First-principles data

When palmierite-type Ba3Nb2O8 in #166 (-3% biaxial strain in the (10-10) plane) is calculated with r2SCAN, the elastic strain energy is 15.40 meV atom⁻¹ and the mean in-plane stress σ_∥ (positive = tensile) is -4.805 GPa. When lime (CaO) (+0.8% uniaxial strain along [110]) is calculated with rev-vdW-DF2, the elastic strain energy is 0.524 meV atom⁻¹ and the uniaxial stress (tension positive) is 1.496 GPa. When Ir2Ni in P-3m1 (+1% uniaxial strain along [11-20]) is calculated with MACE-MPA-0 (machine-learned potential), the elastic strain energy is 1.864 meV atom⁻¹ and the uniaxial stress (tension positive) is 4.355 GPa. When Li2TaNbO6 in Amm2 (+1% biaxial strain in the (001) plane, other dimensions held) is calculated with PET-OMat-S (machine-learned potential), the elastic strain energy is 1.729 meV atom⁻¹ and the mean in-plane stress σ_∥ (positive = tensile) is 1.888 GPa.